According to r2SCAN+rVV10//rev-vdW-DF2, CCHCHCO* + O* → CCCHCO* + OH* on Mo(110) (remark: not checked against measurements) has an energy of reaction with all species adsorbed separately of 1.18 eV.

At the optB88-vdW//r2SCAN+rVV10 level, the reaction MoO2Cl2 → MoO2Cl* + Cl* at a full inhibitor layer of pyridine (bound by pyridine → pyridine*; 2.5 per nm²), less one molecule per cell, on bare Ru(0001) surface (1.57 nm² periodic slab model) (remark: not checked against measurements) shows an E(adsorbed products) − E(separated reactants) of -3.54 eV.